First-principles data

[r2SCAN] ScPtAl (Pnma): width of the photon-energy range with indefinite permittivity = 0.00 eV, C* value in CIELAB colour space = 2, CIELAB lightness = 76, colour coordinate a* = 0.00, b* value = 2, lowest plasma energy E_p over electric-field directions = 2.82 eV
[r2SCAN+rVV10] ThSbTe (P4/nmm): width of the photon-energy range with indefinite permittivity = 0.82 eV, C* value in CIELAB colour space = 9, CIELAB lightness = 66, colour coordinate a* = -2, b* value = -9, lowest plasma energy E_p over electric-field directions = 1.04 eV
[r2SCAN] ScPdGa (Pnma): width of the photon-energy range with indefinite permittivity = 0.00 eV, C* value in CIELAB colour space = 4, CIELAB lightness = 75, colour coordinate a* = 2, b* value = 4, lowest plasma energy E_p over electric-field directions = 3.73 eV
[r2SCAN+rVV10] ScHCl (R-3m): width of the photon-energy range with indefinite permittivity = 0.17 eV, C* value in CIELAB colour space = 15, CIELAB lightness = 63, colour coordinate a* = 9, b* value = -12, integrated solar absorptance A_sol of an optically flat surface = 67 %
[r2SCAN] ScPtGa (Pnma): width of the photon-energy range with indefinite permittivity = 0.00 eV, C* value in CIELAB colour space = 2, CIELAB lightness = 72, colour coordinate a* = 2, b* value = 0.00, lowest plasma energy E_p over electric-field directions = 3.72 eV
[r2SCAN] MgRhSn (F-43m): width of the photon-energy range with indefinite permittivity = 0.00 eV, C* value in CIELAB colour space = 6, CIELAB lightness = 81, colour coordinate a* = 1, b* value = 6, lowest plasma energy E_p over electric-field directions = 6.91 eV
[r2SCAN] SrPtIn2 (Cmcm): width of the photon-energy range with indefinite permittivity = 0.00 eV, C* value in CIELAB colour space = 5, CIELAB lightness = 76, colour coordinate a* = 3, b* value = -4, lowest plasma energy E_p over electric-field directions = 3.42 eV
[r2SCAN] NaSrNiGa (Cmcm): width of the photon-energy range with indefinite permittivity = 0.00 eV, C* value in CIELAB colour space = 6, CIELAB lightness = 78, colour coordinate a* = 1, b* value = 6, lowest plasma energy E_p over electric-field directions = 3.26 eV
[r2SCAN+rVV10] LuCd2 (P6/mmm): width of the photon-energy range with indefinite permittivity = 0.00 eV, C* value in CIELAB colour space = 11, CIELAB lightness = 78, colour coordinate a* = 7, b* value = 9, lowest plasma energy E_p over electric-field directions = 5.40 eV